Computed values

reaction Rh(Me-amd)* + H* → Rh* + HMe-amd* on Al/Rh-terminated RhAl(110), HMe-amd: N,N'-dimethylacetamidine, Me-amd: N,N'-dimethylacetamidinate
functional: RPBE//rev-vdW-DF2
remark: this method puts whole depositions too far uphill
reaction energy with each species adsorbed separately: 0.51 eV

reaction Ru(chd)(CO)3* → Ru(cyclo[CH2CHCHCHCHCH])(CO)3* + H* on Ru(10-15), chd: 1,3-cyclohexadiene
functional: r2SCAN+rVV10//rev-vdW-DF2
remark: this method puts whole depositions too far uphill
reaction energy with each species adsorbed separately: -1.27 eV

reaction Ti(N(CH3)2)2Cl2* + SiCl3* → Ti(N(CH3)2)2Cl* + SiCl4* on Si-terminated C54-TiSi2(111)
functional: optB88-vdW//rev-vdW-DF2
remark: this method puts whole depositions too far uphill
reaction energy with each species adsorbed separately: 1.21 eV

amorphous Si3N4 with surface densities of 4.3 NH2 and 4.3 NH per nm², reaction N-H* + MoO2Br2 → N-MoO2Br* + HBr at a full inhibitor layer of acetylacetone (enol) (bound by Hacac + NH2* → C5H7O2* + NH3; 3.4 per nm²), in-plane cell area 1.16 nm²
functional: optB88-vdW//r2SCAN+rVV10
remark: not checked against measurements; its edge-sharing tetrahedra may be unusually reactive; one patch of a glass that a learned potential made; other bonds change too; the slab has a lower form
energy of the adsorbed products relative to the separated reactants: 0.17 eV

the reaction CH2CH(CH)O* → CH2CH(C)O* + H* on Mo(111)
functional: r2SCAN+rVV10//rev-vdW-DF2
remark: not checked against measurements
reaction energy with each species adsorbed separately: -0.79 eV

splitting of surface-bound MoO2Br2 into surface-bound MoO2Br and one bromine adatom on the (001) face of beta-Mo2N terminated by molybdenum and nitrogen
functional: rev-vdW-DF2
remark: this method puts whole depositions too far uphill
reaction energy with each species adsorbed separately: 0.09 eV

H-covered diamond(111), reaction H* + H* → H2(g) (recombinative desorption) at two neighbouring top atoms (C-H and C-H), A_cell = 0.88 nm²
functional: r2SCAN+rVV10
remark: not checked against measurements; a structure isn't fully relaxed
reaction energy (to the adsorbed products, before desorption): 4.06 eV
desorption energy of the gas-phase product: 0.06 eV

conversion of Al(CH3)* + H* to Al* + CH4* over RuAl(100) with Al termination
functional: r2SCAN+rVV10//rev-vdW-DF2
remark: this method puts whole depositions too far uphill
reaction energy with each species adsorbed separately: -0.29 eV

amorphous SiO2 with one OH group per six Si atoms (Si36O75H6 model), reaction Si-OH + H2 → Si-H + H2O of one molecule with one Si-OH bond, local geometry of one 1.62 Å bond selected for an energetically low transition state: target Si linked to 4 O, outgoing O to 1 H and 1 Si at 114° relative to the reacting bond
functional: PBE0-D3(BJ) on r2SCAN+rVV10 geometries
remark: the same calculation in r2SCAN+rVV10 missed its lab check on reaction energies; the glass is a bond-switching model
ΔE_rxn (vs. free molecule + empty glass, by-product removed to the gas phase, negative = favourable): 1.04 eV

CH3CH(CH3)NCHCNC(CH2)CH2* + O* → CH3CH(CH2)NCHCNC(CH2)CH2* + OH* on Ni(111)
functional: optB88-vdW//rev-vdW-DF2
remark: not checked against measurements
reaction energy with each species adsorbed separately: 0.45 eV

otherwise hydrogen-covered (110) surface of silicon, reaction SiH2CH3* + H* → SiH2* + CH4(g) (elimination from an adsorbed fragment; the group's CH3 leaves with the other site's H) at two bonded surface atoms (Ge-SiH2CH3 and Ge-H), A_cell = 1.25 nm²
functional: r2SCAN+rVV10
remark: not checked against measurements
reaction energy (to the separated products, at the best site found): 1.30 eV

Ir(CH2CHCH2)(CO)2* → Ir(CH2CHCH2)(CO)* + CO* on Si-terminated IrSi(011) (lattice parameters b < a < c)
functional: r2SCAN+rVV10//rev-vdW-DF2
remark: this method puts whole depositions too far uphill
reaction energy with each species adsorbed separately: -0.20 eV